Computed values

W₃ReS₄Se₄ (Pmm2), neutral Se-on-W antisite (Se_W) (site 1 of 3), calculated in a cell of 24 atoms; r2SCAN; density of electronic states g(E) within roughly 0.4 eV on either side of the Fermi level: 0.375 states/eV per atom; spin polarisation near the Fermi level: 3.34 %; total magnetization of the cell: 0.535 μB; highest spin magnetic moment among all atomic sites: 0.254 μB
Hf₃TaS₂TeSe₅ (Pm); LDA; density of electronic states g(E) within roughly 0.4 eV on either side of the Fermi level: 0.345 states/eV per atom
rhombohedral barium bismuth oxide (R-3), Na on the Ba site (Na_Ba), site fraction 1/6; PBEsol; density of electronic states g(E) within roughly 0.4 eV on either side of the Fermi level: 0.121 states/eV per atom
Mg5Pd2Cu (Pbam), Ca substituting for Mg (13-fold site), 1 in 20; rev-vdW-DF2; density of electronic states g(E) within roughly 0.4 eV on either side of the Fermi level: 0.329 states/eV per atom
ZrMoN₂ (R-3), Sc on the Zr site (Sc_Zr) (site 2 of 2), site fraction 1/12; optB88-vdW; density of electronic states g(E) within roughly 0.4 eV on either side of the Fermi level: 0.330 states/eV per atom
Pd3Au4Bi (I4/mmm), neutral Au vacancy, 32-atom cell; HSE06; density of electronic states g(E) within roughly 0.4 eV on either side of the Fermi level: 0.342 states/eV per atom
Zr3IrRhAuZn3 (P3), Cd substituting for Zn, 1 in 9; r2SCAN; density of electronic states g(E) within roughly 0.4 eV on either side of the Fermi level: 0.580 states/eV per atom
μ-Ta₇Ni₆, Nb on the Ta site (Nb_Ta) (15-fold site), site fraction 1/28; r2SCAN; density of electronic states g(E) within roughly 0.4 eV on either side of the Fermi level: 0.889 states/eV per atom
distrontium copper trioxide (Immm); WC; density of electronic states g(E) within roughly 0.4 eV on either side of the Fermi level: 0.123 states/eV per atom
Y3ZnGa2 (P-3m1), neutral Y vacancy (next to 5 Ga and 3 Zn), 36-atom cell; r2SCAN; density of electronic states g(E) within roughly 0.4 eV on either side of the Fermi level: 0.572 states/eV per atom
Cu₅Sb (C2/m), Bi on the Sb site (Bi_Sb), site fraction 1/6; HSE06; density of electronic states g(E) within roughly 0.4 eV on either side of the Fermi level: 0.202 states/eV per atom
Heusler MnCo2Si (Fm-3m), Ca substituting for Co, 1 in 16; HSE06; density of electronic states g(E) within roughly 0.4 eV on either side of the Fermi level: 0.300 states/eV per atom; spin polarisation near the Fermi level: -7.63 %; total magnetization of the cell: 46.02 μB; highest spin magnetic moment among all atomic sites: 3.661 μB
PtNi2Te3S3 (R3); SOGGA11; density of electronic states g(E) within roughly 0.4 eV on either side of the Fermi level: 0.467 states/eV per atom
Ti₁₀VSb₅ (C2), neutral Sb-site vacancy (v_Sb) (next to 10 Ti), calculated in a cell of 32 atoms; HSE06; density of electronic states g(E) within roughly 0.4 eV on either side of the Fermi level: 0.632 states/eV per atom
ZnAl (P4/nmm), neutral C interstitial, 32-atom cell; MN15-L (remark: doubtful); density of electronic states g(E) within roughly 0.4 eV on either side of the Fermi level: 0.290 states/eV per atom
ordered LaLuTeSe₀.₅S₀.₅ (P2/m); SOGGA; density of electronic states g(E) within roughly 0.4 eV on either side of the Fermi level: 0.446 states/eV per atom; mixing energy relative to La₄Te₂SeS and Lu₄Te₂SeS in the P2/m structure: 63.69 meV atom⁻¹
TaNi₂Te₂ (Pnma); HSE06+D3(BJ); density of electronic states g(E) within roughly 0.4 eV on either side of the Fermi level: 0.345 states/eV per atom
antiperovskite MgCo3C (Pm-3m), Li substituting for Mg, 1 in 8; PBEsol; density of electronic states g(E) within roughly 0.4 eV on either side of the Fermi level: 0.959 states/eV per atom; spin polarisation near the Fermi level: -29.51 %; highest spin magnetic moment among all atomic sites: 0.430 μB
Ru₄Ir₅ (I4/mmm); r2SCAN+SOC; density of electronic states g(E) within roughly 0.4 eV on either side of the Fermi level: 0.893 states/eV per atom
NbW₂MoCo₈ (P-4m2), Bi on the W site (Bi_W), site fraction 1/4; r2SCAN; density of electronic states g(E) within roughly 0.4 eV on either side of the Fermi level: 0.985 states/eV per atom; spin polarisation near the Fermi level: -37.61 %; highest spin magnetic moment among all atomic sites: 1.897 μB
HfZr2N3 (P-6m2), neutral N interstitial, 48-atom cell; HSE06; density of electronic states g(E) within roughly 0.4 eV on either side of the Fermi level: 0.193 states/eV per atom
SrCo2Al9 (P6/mmm), Au substituting for Co, 1 in 4; PBEsol; density of electronic states g(E) within roughly 0.4 eV on either side of the Fermi level: 0.278 states/eV per atom
V₂CrMn (Fm-3m), neutral N in an interstitial position (Nᵢ), calculated in a cell of 32 atoms; LDA; density of electronic states g(E) within roughly 0.4 eV on either side of the Fermi level: 0.697 states/eV per atom
Sc₂NbSi₂ (P4/mbm), Zr on the Nb site (Zr_Nb), site fraction 1/6; MS-B86bl; density of electronic states g(E) within roughly 0.4 eV on either side of the Fermi level: 0.797 states/eV per atom